| crystal | case | functional | remark | initial-state O 1s core-level binding energy shift relative to the O average in the defect-free film [eV] | defect-induced initial-state shift in the O 1s binding energy of the same atom [eV] |
|---|---|---|---|---|---|
| amorphous indium gallium oxide with an atomic In:Ga ratio of 1:2 | O atom (bonded to 1 In and 2 Ga; 2.62 Å from the defect) at interstitial H (charge -1; as H on metal; nearest metals In at 1.8 Å, In at 2.0 Å, Ga at 2.7 Å, Ga at 2.9 Å and Ga at 3.0 Å) | r2SCAN | not checked against measurements; a learned potential made the glass; usually not the lowest form at this charge; without the cell's charged background, about 0.2 eV higher per unit of positive charge; with the core hole its sign may differ | 0.10 | 0.04 |
| In-Ga-Zn oxide (amorphous, 3:2:1 metal atomic ratio) | O atom (bonded to 1 In and 2 Ga; 2.87 Å from the defect) at an O vacancy holding one H (charge -1; as H on metal; the missing O was bonded to 2 In and 2 Ga; nearest metals Ga at 1.6 Å, Ga at 1.7 Å, In at 2.5 Å, In at 2.9 Å and In at 3.5 Å) | r2SCAN | not checked against measurements; a learned potential made the glass; metals trap two of the electrons, and in HSE06 such forms are almost never as stable as charge +1; includes a lasting rearrangement of the glass; without the cell's charged background, about 0.2 eV higher per unit of positive charge; with the core hole its sign may differ | 0.15 | -0.11 |
| amorphous gallium zinc oxide with an atomic Ga:Zn ratio of 2:1 | O atom (bonded to 3 Ga; 2.59 Å from the defect) at an O vacancy holding one H (charge +1; as H on metal; the missing O was bonded to 2 Ga and 1 Zn; nearest metals Zn at 1.9 Å, Ga at 2.0 Å, Ga at 2.5 Å, Ga at 3.1 Å and Ga at 3.2 Å) | r2SCAN | not checked against measurements; a learned potential made the glass; without the cell's charged background, about 0.2 eV higher per unit of positive charge; with the core hole its sign may differ | 0.78 | 0.36 |
| amorphous Ga-Zn oxide (Ga:Zn = 1:1) | O atom (bonded to 3 Ga; 3.05 Å from the defect) at an O vacancy holding one H (charge +1; as H on metal; the missing O was bonded to 3 Ga; nearest metals Ga at 1.9 Å, Ga at 2.4 Å, Ga at 2.8 Å, Zn at 2.9 Å and Zn at 3.4 Å) | r2SCAN | not checked against measurements; a learned potential made the glass; without the cell's charged background, about 0.2 eV higher per unit of positive charge; with the core hole its sign may differ | 0.03 | -0.35 |